RbCaBrI2 [P21/m], (010) surface, 4.6 Å film by HISS => electron affinity 2.06 eV
CaP4 [P21/c], (010) surface, 7.7 Å film by r2SCAN meta-GGA => electron affinity 3.55 eV
Cd2 Hg1 S2 Se1 [Imm2], (010) slab, 6.3-Å-thick slab by HSEsol => electron affinity 4.10 eV
Ruddlesden-Popper Sr₂TiO₄ [I4/mmm], (001) slab, 6.3-Å-thick slab by DFT (PBEsol) => electron affinity 2.14 eV